Formula & Symmetry & Case & Functional & Remark & Result \\
\hline
N$_3$O$_6$TlZn & R3 & lattice fixed to that of CdTlN$_3$O$_6$ & SCAN & doubtful & hole mass (harmonic mean over directions) 1.650 m_e \\
CSe$_2$ (carbon diselenide) & P4$_2$/mnm & 2 GPa & HLE17 & doubtful & hole mass (harmonic mean over directions) 0.823 m_e \\
ilmenite zinc metastannate & - & uniaxially strained by -1% along [0001] & PBEsol+D3 & - & hole mass (harmonic mean over directions) 2.282 m_e; energy relative to the unstrained cell 0.597 meV/atom; uniaxial stress, positive in tension -1.684 GPa \\
brannerite-type zinc metavanadate & - & biaxially strained by -1.5% in the (010) plane & PBEsol & - & hole mass (harmonic mean over directions) 1.175 m_e; energy relative to the unstrained cell 2.355 meV/atom; mean in-plane stress, positive in tension -2.195 GPa \\
La$_2$SiO$_5$ (lanthanum oxyorthosilicate) & C2/c & biaxially strained by +1.5% in the (001) plane & r2SCAN & - & hole mass (harmonic mean over directions) 2.193 m_e; energy relative to the unstrained cell 3.269 meV/atom; mean in-plane stress, positive in tension 2.162 GPa \\
Au$_2$CdS$_3$SiTe & Cm & - & PBEsol+D3(BJ) & - & hole mass (harmonic mean over directions) 0.419 m_e \\
SrSnO3 & Imma & +2% biaxial strain in the (100) plane, other dimensions held & PBEsol & doubtful & hole mass (harmonic mean over directions) 1.698 m_e \\
C$_{10}$H$_2$I$_2$O$_2$S$_2$ & C2/c & - & vdW-DF3-opt2 & - & hole mass (harmonic mean over directions) 1.783 m_e \\